Computed values

Calculations on HfSi5N8 (I-4) (-1.6% uniaxial strain along [001]) with PBE0@PBE yield a theoretical band gap of 5.52 eV.
With DFT-PBEsol, we obtain for HfMoB4 (Pmmm, orthorhombic) a theoretical band gap of 0.00 eV.
With HSE06@PBE, we obtain for TaNbO5 (Pm) (+2.4% biaxial strain in the (010) plane) a theoretical band gap of 3.93 eV.
With PBE0@PBE, we obtain for Ge3Si (R3m) (-0.75% biaxial strain in the (0001) plane) a theoretical band gap of 1.49 eV.
Calculations on ordered AlAs0.5P0.5 (P3m1, trigonal) (in the unit cell of Ga2AsP) with DFT-PBEsol yield a theoretical band gap of 1.10 eV.
With GLLB-SC, we obtain for SnGeSSe (Pmc21) a theoretical band gap of 1.32 eV.
With HSEsol, we obtain for a 2D form of NiIBr (+2% in-plane biaxial strain) a theoretical band gap of 2.39 eV.
In the lab, Li2ZnSnS4 (phase not stated) shows a band gap of 2.87 eV. With WC, we obtain for Li2ZnSnS4 (I-42m, tetragonal) a theoretical band gap of 1.62 eV.